Simulation summary

Compound	Space group	System	Method	Result	observed
SrCu	P63/mmc, no. 194	-	r²SCAN+rVV10	mass density 4.10 g/cc; formation energy with respect to competing phases -25 meV per atom; cohesive energy per atom 3.09 eV atom⁻¹; N(EF) 0.50 per eV per atom	-
CdZn2Se3	Cc, no. 9	-	r²SCAN+rVV10	mass density 5.48 g/cc; formation energy with respect to competing phases 7 meV per atom; cohesive energy per atom 2.92 eV atom⁻¹	-
TiNbC	Imma, no. 74	-	r²SCAN	mass density 6.20 g/cc; formation energy with respect to competing phases 92 meV per atom; cohesive energy per atom 6.84 eV atom⁻¹; N(EF) 0.63 per eV per atom	-
Cd2ZnSe3	Cc, no. 9	-	r²SCAN+rVV10	mass density 5.56 g/cc; formation energy with respect to competing phases 5 meV per atom; cohesive energy per atom 2.83 eV atom⁻¹	-
MAX-phase Ta2GaC	-	NSP calculation	r²SCAN	mass density 13.00 g/cc; cohesive energy per atom 7.17 eV atom⁻¹; N(EF) 0.375 per eV per atom	Ta2GaC (P63/mmc): density = 13.05 g/cm³ (theoretical density from lattice parameters)
CaZn2Si2	I4/mmm, no. 139	-	r²SCAN+rVV10	mass density 4.26 g/cc; formation energy with respect to competing phases 7 meV per atom; cohesive energy per atom 3.39 eV atom⁻¹; N(EF) 0.15 per eV per atom	-
Ca7Mg4PdO12	Cm, no. 8	NSP calculation	PBE0	mass density 3.86 g/cc	-
Gd7Sc8OsO16	R3m	-	r²SCAN	mass density 5.88 g/cc; formation energy with respect to competing phases 408 meV per atom; cohesive energy per atom 6.37 eV atom⁻¹	-
TiGaSi	Cmcm, no. 63	-	r²SCAN	mass density 5.39 g/cc; formation energy with respect to competing phases 25 meV per atom; cohesive energy per atom 4.57 eV atom⁻¹; N(EF) 0.50 per eV per atom	-
CsK2Ho(PO4)2	P-3m1, no. 164	-	r²SCAN+rVV10	mass density 4.36 g/cc; formation energy with respect to competing phases -2 meV per atom	-
Ag2S2O7	P-1, no. 2	-	r²SCAN	mass density 4.57 g/cc; formation energy with respect to competing phases -48 meV per atom; cohesive energy per atom 3.92 eV atom⁻¹	-
GdCrB4	Pbam, no. 55	-	r²SCAN	mass density 6.98 g/cc; formation energy with respect to competing phases -90 meV per atom; cohesive energy per atom 6.03 eV atom⁻¹; N(EF) 0.05 per eV per atom	-
SiS	Pnma, no. 62	NSP calculation	r²SCAN+rVV10	mass density 2.59 g/cc; cohesive energy per atom 4.06 eV atom⁻¹; N(EF) 0.036 per eV per atom	SiS (phase not stated): density = 1.85 g/cm³
Rb2SnTe5	I4/mcm	-	r²SCAN+rVV10	mass density 5.28 g/cc; formation energy with respect to competing phases -25 meV per atom; cohesive energy per atom 2.87 eV atom⁻¹	Rb2SnTe5 (tetragonal): density = 5.31 g/cm³ (X-ray density)
Ga7AlBi8	F-43m	-	r²SCAN	mass density 7.07 g/cc; formation energy with respect to competing phases 2 meV per atom; cohesive energy per atom 2.63 eV atom⁻¹; N(EF) 0.04 per eV per atom	-
UZrC2	R-3m	-	r²SCAN+rVV10	mass density 10.35 g/cc; formation energy with respect to competing phases 15 meV per atom; cohesive energy per atom 7.49 eV atom⁻¹; N(EF) 0.59 per eV per atom	-
Ba24RuMo7O48	P-1, no. 2	-	r²SCAN	mass density 6.22 g/cc; formation energy with respect to competing phases 1 meV per atom; cohesive energy per atom 5.64 eV atom⁻¹	-
LiMnSi2O6	P-1, no. 2	-	r²SCAN+U	mass density 3.37 g/cc; formation energy with respect to competing phases 20 meV per atom	-
Ca3PdV12O32	P-1, no. 2	-	HSE	mass density 3.50 g/cc; formation energy with respect to competing phases 33 meV per atom	-
Ba2NiSi3	P-62m, no. 189	-	r²SCAN	mass density 4.73 g/cc; formation energy with respect to competing phases 2 meV per atom; cohesive energy per atom 4.34 eV atom⁻¹; N(EF) 0.43 per eV per atom	-
Mn6AuAs7O24	P21/m, no. 11	-	r²SCAN+U	mass density 4.83 g/cc; formation energy with respect to competing phases 57 meV per atom	-
TaMo5	C2/m, no. 12	-	GGA-PBEsol	mass density 11.68 g/cc; formation energy with respect to competing phases 2 meV per atom; N(EF) 0.51 per eV per atom	-
C36 ZrFe2	-	-	r²SCAN	mass density 7.50 g/cc; formation energy with respect to competing phases -79 meV per atom; cohesive energy per atom 5.20 eV atom⁻¹; N(EF) 0.61 per eV per atom	ZrFe2 (Fd-3m): density = 7.69 g/cm³
SmGaSb2	C2221, no. 20	-	r²SCAN+rVV10	mass density 7.42 g/cc; formation energy with respect to competing phases 56 meV per atom; N(EF) 0.20 per eV per atom	density = 7.467 g/cm³ (orthorhombic, single crystal, calculated from lattice parameters, X-ray)
Sb2SiTe4	R-3m, no. 166	-	r²SCAN+rVV10	mass density 6.09 g/cc; formation energy with respect to competing phases 111 meV per atom; cohesive energy per atom 2.91 eV atom⁻¹	-
YRh4Ge6	I-42m	-	r²SCAN	mass density 8.10 g/cc; formation energy with respect to competing phases 33 meV per atom; cohesive energy per atom 5.07 eV atom⁻¹; N(EF) 0.30 per eV per atom	-
rock-salt YAs	-	-	r²SCAN	mass density 5.51 g/cc; formation energy with respect to competing phases -292 meV per atom; cohesive energy per atom 5.31 eV atom⁻¹; N(EF) 0.08 per eV per atom	density = 5.59 g/cm³ (298 K), cohesive energy = 1043 kJ/mol, or 5.405 eV per atom (heats of formation)
wadsleyite (Mg2SiO4)	-	-	r²SCAN+rVV10	mass density 3.50 g/cc; formation energy with respect to competing phases 31 meV per atom; cohesive energy per atom 5.93 eV atom⁻¹	density = 3.47 g/cm³ (β, 298 K)
Co(ClO4)2	R-3, no. 148	-	r²SCAN+rVV10	mass density 3.11 g/cc; formation energy with respect to competing phases 195 meV per atom; cohesive energy per atom 2.96 eV atom⁻¹	Co(ClO4)2 (R-3m): density = 2.95 g/cm³
MgMnTi2O6	R3, no. 146	-	r²SCAN	mass density 4.30 g/cc; formation energy with respect to competing phases 3 meV per atom; cohesive energy per atom 6.16 eV atom⁻¹	-
orthorhombic SrPbO3	Pnma, no. 62	-	r²SCAN	mass density 7.71 g/cc; formation energy with respect to competing phases -23 meV per atom; cohesive energy per atom 4.56 eV atom⁻¹	density = 7.828 g/cm³ (perovskite, from unit-cell volume)
α-ThSi2-type LaGe2	I41/amd	-	r²SCAN	mass density 6.52 g/cc; formation energy with respect to competing phases 16 meV per atom; cohesive energy per atom 4.64 eV atom⁻¹; N(EF) 0.39 per eV per atom	density = 7.059 g/cm³ (α-ThSi2 type, pycnometric)